wurtzite-stannite Cu2MgS4Si / r2SCAN meta-GGA (remark: signs depend on the cell's orientation) / second-harmonic coefficient (d31): 3.93 pm/V / second-harmonic coefficient (d32): 1.14 pm/V / second-harmonic coefficient (d33): -0.51 pm/V
AgZn3GaS5 (space group P1) / r2SCAN meta-GGA (remark: signs depend on the cell's orientation) / ions' part of the Pockels coefficient (r11): 0.79 pm/V / ions' part of the Pockels coefficient (r21): -0.55 pm/V / ions' part of the Pockels coefficient (r31): -0.50 pm/V / ions' part of the Pockels coefficient (r53): -0.46 pm/V / ions' part of the Pockels coefficient (r62): -0.44 pm/V / ions' part of the Pockels coefficient (r22): 0.07 pm/V
As2BaMgSr (space group Cmc21) / r²SCAN+rVV10 / nearest neighbours (Mg–As): 2.67 Å / nearest neighbours (Sr–As): 3.06 Å / nearest neighbours (Ba–As): 3.26 Å
MgNZr3 (space group Pm-3m) / r2SCAN meta-GGA / resistivity rise at 300 K: 0.38 % per K / resistivity at 77 K: 4.9 μΩ cm / resistivity of 8nm wire along best of three axes at 300 K: 56 μΩ cm / current weighted mean free path at 300 K: 5.1 nm / Drude lifetime at 300 K: 11 fs / electronic thermal conductivity by Wiedemann Franz at 300 K: 22 W/(m K)
Ru2ZrSi (space group Fm-3m), holes / r²SCAN+SOC (remark: The undoped crystal's own electrons and holes change the coefficient by 10 μV/K or more up to 10¹⁹ per cm³ at 600 K and up to 10¹⁹ at 900 K, and the second set's often at heavier doping and lower temperature too. Those values hang on the gap, and on giving electrons and holes the same relaxation time. HSE06 gives these bands a gap of 0.89 eV) / highest power factor over relaxation time (with a coefficient of at least 100 microvolt per K, 300 K): 4.3 ×10¹⁰ W/(m K² s) / highest power factor over relaxation time (with a coefficient of at least 100 microvolt per K, 900 K): 28 ×10¹⁰ W/(m K² s)
paracelsian (Al2BaO8Si2), T = 300 K / r2SCAN meta-GGA / median free path (heat carriers): 41 nm / median speed (heat carriers): 2.8 km/s / median lifetime (heat carriers): 14 ps
Hf3N2O3 (space group Cm) / r2SCAN meta-GGA (remark: signs depend on the cell's orientation) / Pockels coefficient (r42): -0.53 pm/V / Pockels coefficient (r51): -0.28 pm/V / Pockels coefficient (r13): -0.21 pm/V / Pockels coefficient (r33): -0.06 pm/V
FeNbSb half-Heusler / r2SCAN meta-GGA / isochoric specific heat at 298 K: 0.253 J/(g K)